Computed values

crystal; space group; functional; result
tetragonal La₂Rh₂Zn; P4/mbm, tetragonal; DFT (r2SCAN); "unscreened Drude plasma energy 2.90 eV; smallest principal value of unscreened ħω_p 2.49 eV; energy of the lowest-lying plasmon 11.56 eV; αs (opaque sample) 41 %; luminous transmittance T_lum for a 10 nm thin film 19 %; width of the energy range where the principal components of Re ε differ in sign 0.00 eV"
Ta6Ni16Ge7; Fm-3m; DFT (r2SCAN); "unscreened Drude plasma energy 1.81 eV; energy of the lowest-lying plasmon 19.71 eV; plasmonic quality factor −ε1/ε2 at 633 nm 0.02; αs (opaque sample) 43 %; luminous transmittance T_lum for a 10 nm thin film 21 %; interband ε2 averaged over 800–2500 nm 43"
MgZrCoRh; F-43m; DFT (r2SCAN); "unscreened Drude plasma energy 3.94 eV; energy of the lowest-lying plasmon 14.02 eV; αs (opaque sample) 46 %; luminous transmittance T_lum for a 10 nm thin film 25 %; interband ε2 averaged over 800–2500 nm 25"
monoclinic ordered NiGe₀.₂₅Si₀.₇₅; P2₁/m, monoclinic; DFT (r2SCAN); "unscreened Drude plasma energy 5.28 eV; smallest principal value of unscreened ħω_p 4.69 eV; energy of the lowest-lying plasmon 20.50 eV; αs (opaque sample) 46 %; luminous transmittance T_lum for a 10 nm thin film 21 %; width of the energy range where the principal components of Re ε differ in sign 0.00 eV"
tetragonal Sr₂Ta₅O₉; P4/mmm, tetragonal; DFT (r2SCAN); "unscreened Drude plasma energy 3.18 eV; smallest principal value of unscreened ħω_p 1.10 eV; energy of the lowest-lying plasmon 0.98 eV; threshold photon energy ħω_ib for interband absorption 0.91 eV; width of the transparency window above the plasmon 0.00 eV; αs (opaque sample) 63 %"
SrCaPd5As2; P4/mmm; DFT (r2SCAN); "unscreened Drude plasma energy 4.32 eV; smallest principal value of unscreened ħω_p 4.17 eV; energy of the lowest-lying plasmon 11.86 eV; plasmonic quality factor −ε1/ε2 at 633 nm 0.08; αs (opaque sample) 41 %; luminous transmittance T_lum for a 10 nm thin film 34 %"
orthorhombic Sr₂PtSi₃; Fmmm, orthorhombic; DFT (r2SCAN); "unscreened Drude plasma energy 3.11 eV; smallest principal value of unscreened ħω_p 1.75 eV; energy of the lowest-lying plasmon 13.34 eV; αs (opaque sample) 57 %; luminous transmittance T_lum for a 10 nm thin film 45 %; width of the energy range where the principal components of Re ε differ in sign 0.13 eV"
cubic LaScAgAl; F4̄3m, cubic; DFT (r2SCAN); "unscreened Drude plasma energy 2.59 eV; energy of the lowest-lying plasmon 4.82 eV; width of the transparency window above the plasmon 0.00 eV; plasmonic quality factor −ε1/ε2 at 633 nm 0.10; αs (opaque sample) 46 %; luminous transmittance T_lum for a 10 nm thin film 34 %"
Ta2RuB2; P4/mbm; DFT (r2SCAN); "unscreened Drude plasma energy 4.20 eV; smallest principal value of unscreened ħω_p 3.86 eV; αs (opaque sample) 42 %; luminous transmittance T_lum for a 10 nm thin film 21 %; width of the energy range where the principal components of Re ε differ in sign 0.00 eV; interband ε2 averaged over 800–2500 nm 40"
monoclinic LaRhGe; P2₁/c, monoclinic; DFT (r2SCAN); "unscreened Drude plasma energy 2.70 eV; smallest principal value of unscreened ħω_p 2.26 eV; energy of the lowest-lying plasmon 13.45 eV; plasmonic quality factor −ε1/ε2 at 633 nm 0.15; αs (opaque sample) 44 %; luminous transmittance T_lum for a 10 nm thin film 29 %"
Ca4Au3Ge; I4/mmm; DFT (r2SCAN); "unscreened Drude plasma energy 4.12 eV; smallest principal value of unscreened ħω_p 2.61 eV; energy of the lowest-lying plasmon 11.66 eV; plasmonic quality factor −ε1/ε2 at 633 nm 1.6; αs (opaque sample) 32 %; luminous transmittance T_lum for a 10 nm thin film 50 %"
YAg2Zn10; Fmmm; DFT (r2SCAN); "unscreened Drude plasma energy 5.79 eV; smallest principal value of unscreened ħω_p 5.41 eV; energy of the lowest-lying plasmon 11.55 eV; plasmonic quality factor −ε1/ε2 at 633 nm 0.48; αs (opaque sample) 28 %; luminous transmittance T_lum for a 10 nm thin film 21 %"
orthorhombic ordered Hf₀.₅Zr₀.₅Pd; Pmc2₁, orthorhombic; DFT (r2SCAN); "unscreened Drude plasma energy 2.91 eV; smallest principal value of unscreened ħω_p 2.80 eV; energy of the lowest-lying plasmon 12.84 eV; plasmonic quality factor −ε1/ε2 at 633 nm 0.11; αs (opaque sample) 44 %; luminous transmittance T_lum for a 10 nm thin film 28 %"
Sr2Ca2Zn3; R-3m; DFT (r2SCAN); "unscreened Drude plasma energy 2.57 eV; smallest principal value of unscreened ħω_p 2.50 eV; energy of the lowest-lying plasmon 9.35 eV; plasmonic quality factor −ε1/ε2 at 633 nm 0.80; αs (opaque sample) 33 %; luminous transmittance T_lum for a 10 nm thin film 46 %"
hexagonal ordered Ba₀.₅Sr₀.₅Sn₃; P6̄m2, hexagonal; DFT (r2SCAN); "unscreened Drude plasma energy 5.27 eV; smallest principal value of unscreened ħω_p 2.85 eV; energy of the lowest-lying plasmon 11.74 eV; plasmonic quality factor −ε1/ε2 at 633 nm 0.01; αs (opaque sample) 37 %; luminous transmittance T_lum for a 10 nm thin film 19 %"
trigonal BiRh₂Te₃; P3̄m1, trigonal; r2SCAN+rVV10; "unscreened Drude plasma energy 1.62 eV; energy of the lowest-lying plasmon 18.31 eV; plasmonic quality factor −ε1/ε2 at 633 nm 0.02; αs (opaque sample) 38 %; luminous transmittance T_lum for a 10 nm thin film 23 %; width of the energy range where the principal components of Re ε differ in sign 0.00 eV"
orthorhombic Ag₂AuZn₄; Cmmm, orthorhombic; DFT (r2SCAN); "unscreened Drude plasma energy 6.97 eV; smallest principal value of unscreened ħω_p 6.49 eV; plasmonic quality factor −ε1/ε2 at 633 nm 1.5; αs (opaque sample) 23 %; luminous transmittance T_lum for a 10 nm thin film 32 %; width of the energy range where the principal components of Re ε differ in sign 0.00 eV"
tetragonal AcCuSb₂; P4/nmm, tetragonal; r2SCAN+rVV10; "unscreened Drude plasma energy 4.73 eV; smallest principal value of unscreened ħω_p 0.94 eV; energy of the lowest-lying plasmon 13.39 eV; αs (opaque sample) 50 %; luminous transmittance T_lum for a 10 nm thin film 35 %; width of the energy range where the principal components of Re ε differ in sign 0.99 eV"
monoclinic NiPdSn; P2₁/m, monoclinic; DFT (r2SCAN); "unscreened Drude plasma energy 4.27 eV; smallest principal value of unscreened ħω_p 3.65 eV; energy of the lowest-lying plasmon 14.63 eV; plasmonic quality factor −ε1/ε2 at 633 nm 0.37; αs (opaque sample) 39 %; luminous transmittance T_lum for a 10 nm thin film 26 %"
Ni3Co3Se8; R-3m; DFT (r2SCAN); "unscreened Drude plasma energy 2.89 eV; energy of the lowest-lying plasmon 20.95 eV; αs (opaque sample) 46 %; luminous transmittance T_lum for a 10 nm thin film 25 %; width of the energy range where the principal components of Re ε differ in sign 0.00 eV; interband ε2 averaged over 800–2500 nm 30"
Mg3Rh3Ga2; Immm; DFT (r2SCAN); "unscreened Drude plasma energy 3.85 eV; smallest principal value of unscreened ħω_p 3.39 eV; energy of the lowest-lying plasmon 14.94 eV; plasmonic quality factor −ε1/ε2 at 633 nm 0.17; αs (opaque sample) 42 %; luminous transmittance T_lum for a 10 nm thin film 28 %"
YInGaSn; Pmmm; DFT (r2SCAN); "unscreened Drude plasma energy 6.39 eV; smallest principal value of unscreened ħω_p 5.90 eV; energy of the lowest-lying plasmon 13.29 eV; plasmonic quality factor −ε1/ε2 at 633 nm 0.47; αs (opaque sample) 28 %; luminous transmittance T_lum for a 10 nm thin film 16 %"
ScMg2Pd2Zn2; C2/m; DFT (r2SCAN); "unscreened Drude plasma energy 6.03 eV; smallest principal value of unscreened ħω_p 5.72 eV; energy of the lowest-lying plasmon 11.63 eV; plasmonic quality factor −ε1/ε2 at 633 nm 0.72; αs (opaque sample) 33 %; luminous transmittance T_lum for a 10 nm thin film 26 %"
MnNi2Ir; P4/mmm; DFT (r2SCAN); "unscreened Drude plasma energy 5.46 eV; smallest principal value of unscreened ħω_p 5.27 eV; energy of the lowest-lying plasmon 23.62 eV; plasmonic quality factor −ε1/ε2 at 633 nm 0.05; αs (opaque sample) 33 %; luminous transmittance T_lum for a 10 nm thin film 13 %"
tetragonal SrRh₂SnBi; P4/nmm, tetragonal; DFT (r2SCAN); "unscreened Drude plasma energy 3.82 eV; smallest principal value of unscreened ħω_p 2.92 eV; energy of the lowest-lying plasmon 11.45 eV; plasmonic quality factor −ε1/ε2 at 633 nm 0.25; αs (opaque sample) 41 %; luminous transmittance T_lum for a 10 nm thin film 38 %"
SrNiZnGe2; I-4m2; DFT (r2SCAN); "unscreened Drude plasma energy 4.92 eV; smallest principal value of unscreened ħω_p 4.66 eV; energy of the lowest-lying plasmon 14.48 eV; αs (opaque sample) 48 %; luminous transmittance T_lum for a 10 nm thin film 28 %; width of the energy range where the principal components of Re ε differ in sign 0.00 eV"
trigonal ordered Ba₀.₇₅Sr₀.₂₅Mg₂; P3m1, trigonal; DFT (r2SCAN); "unscreened Drude plasma energy 2.78 eV; smallest principal value of unscreened ħω_p 1.79 eV; energy of the lowest-lying plasmon 8.87 eV; plasmonic quality factor −ε1/ε2 at 633 nm 1.2; αs (opaque sample) 31 %; luminous transmittance T_lum for a 10 nm thin film 40 %"
orthorhombic Mg₂IrZn; Cmcm, orthorhombic; DFT (r2SCAN); "unscreened Drude plasma energy 4.37 eV; smallest principal value of unscreened ħω_p 3.14 eV; energy of the lowest-lying plasmon 13.31 eV; αs (opaque sample) 44 %; luminous transmittance T_lum for a 10 nm thin film 26 %; width of the energy range where the principal components of Re ε differ in sign 0.00 eV"
orthorhombic Ta₃GaC; Cmcm, orthorhombic; DFT (r2SCAN); "unscreened Drude plasma energy 3.45 eV; smallest principal value of unscreened ħω_p 2.80 eV; energy of the lowest-lying plasmon 20.89 eV; αs (opaque sample) 45 %; luminous transmittance T_lum for a 10 nm thin film 23 %; width of the energy range where the principal components of Re ε differ in sign 0.00 eV"
tetragonal CaRuSi; P4/nmm, tetragonal; DFT (r2SCAN); "unscreened Drude plasma energy 2.46 eV; smallest principal value of unscreened ħω_p 1.47 eV; energy of the lowest-lying plasmon 16.36 eV; threshold photon energy ħω_ib for interband absorption 0.42 eV; αs (opaque sample) 52 %; luminous transmittance T_lum for a 10 nm thin film 34 %"
NiPTe; Pmn21; DFT (r2SCAN); "unscreened Drude plasma energy 4.51 eV; smallest principal value of unscreened ħω_p 4.22 eV; energy of the lowest-lying plasmon 19.57 eV; αs (opaque sample) 43 %; luminous transmittance T_lum for a 10 nm thin film 20 %; width of the energy range where the principal components of Re ε differ in sign 0.00 eV"
tetragonal NiPdPtCu; P4mm, tetragonal; DFT (r2SCAN); "unscreened Drude plasma energy 6.11 eV; smallest principal value of unscreened ħω_p 5.78 eV; plasmonic quality factor −ε1/ε2 at 633 nm 0.71; αs (opaque sample) 29 %; luminous transmittance T_lum for a 10 nm thin film 22 %; width of the energy range where the principal components of Re ε differ in sign 0.00 eV"